Formula	Symmetry	System	Method	Remark	Result	lab value
rock-salt BaO	Fm-3m	at 8 GPa	DFT-r2SCAN	-	calculated min. direct gap 2.047 eV	BaO (NaCl type, Fm-3m) at ambient pressure: smallest direct gap 3.98 eV (single crystal, 2 K, direct gap at X point)
TiMoGe2Si2	Amm2	+2% strain along [001], no Poisson relaxation	DFT-r2SCAN	-	mean nearest-neighbour distance 2.674 Å; shortest center-to-vertex distance in the Si coordination polyhedron 2.669 Å; d_max from Si to its first coordination shell 2.769 Å	-
BeTe	P4_2/mnm	-	AM05	-	average ε_∞ 7.033; static refractive index n(0) averaged over directions 2.652; birefringence (n_e − n_o) -0.048	BeTe (F-43m): refractive index 2.65 (at 589 nm); BeTe (zinc blende, F-43m): electronic permittivity 7 (298 K, infrared reflection)
Ru2Al3	P-3m1	-	DFT-PBEsol	-	volume per atom 15.2 A^3/atom	-
ZrPtSSe3	P3m1	+2.25% (0001) biaxial strain, out-of-plane dimension fixed	HISS+SOC	-	calculated min. direct gap 1.464 eV	-
Cu2CdSiO4	C2/m	-	SevenNet-l3i5 (machine-learned potential)	-	B_0 140 GPa	-
SrPdCuGe2	I-4m2	under 4 GPa pressure	DFT-HSE06	-	volume per atom 18.5 A^3/atom	-
AgCu3	Cmmm	-	DFT-r2SCAN	-	volume per atom 13.0 A^3/atom	-
ZnS	P6_3mc	+1% (0001) biaxial strain	r2SCAN+D3(BJ)	-	calculated bandgap 2.67 eV	unstrained ZnS (β, F-43m): band gap 3.54 eV (300 K)
ordered Sb2S0.5Se1.5Te	R3m	-	MACE-MPA-0+D3(BJ) (machine-learned potential)	-	B_0 40 GPa	-
CuMnAs	P4/nmm	-2% (001) biaxial strain	MS-B86bl	not the ground state	magnetic moment 1.05 μ_B/atom	-
Zr8Fe3Ge	P422	-	DFT (LDA)	-	N(E) within ~0.4 eV of E_F 1.500 states/eV per atom; spin polarization ratio near the Fermi energy -3.44 %; largest single-site spin moment (m_max) 0.953 μ_B	-
Sc2Ru4BCSi2	Amm2	-	DFT-r2SCAN	-	formation energy per atom -0.60 eV atom⁻¹	-
ordered Rb0.25K0.75NaS	I4mm	-	DSH	-	calculated bandgap 4.77 eV	-
SrNiSn2Ge	I4mm	-	DFT-PBEsol	-	N(E) within ~0.2 eV of E_F 0.300 states/eV per atom; isotropic shear modulus μ (Hill approximation) 35.59 GPa; E_Hill 91.52 GPa; c11 115.1 GPa; c12 46.63 GPa; c13 49.84 GPa	-
KMnSe2	I-4m2	-	DFT-HSE06	doubtful: it relaxed to a cell whose proportions differ from the given one's by over 8%	frequency of the lowest Γ-point optical mode (negative values denote imaginary frequencies) 66.05 cm^-1	-